DFT results

hcp iron (No. 194)
functional: r2SCAN
N(E) within ~0.2 eV of E_F: 1.090 states/eV per atom
average band velocity magnitude at E_F: 4.028 10⁵ m/s

orthorhombic TiZr₅N₆ (No. 47), -3% biaxial strain in the (001) plane
functional: rSCAN
computed band gap E_g: 0.0 eV

tetragonal PbCa₂BaSe (No. 123)
functional: MACE-MPA-0 (machine-learned potential)
lowest Γ-point phonon frequency excluding acoustic modes (imaginary reported as negative): -77.31 1/cm

trigonal Si₃C (No. 156), +1.6% biaxial strain in the (0001) plane
functional: SevenNet-0 (machine-learned potential)
remark: doubtful: it relaxed to a cell whose proportions differ from the given one's by over 8%
ΔE vs. the undeformed cell: 1.592 meV atom⁻¹
avg. in-plane stress (+ = tension): 1.065 GPa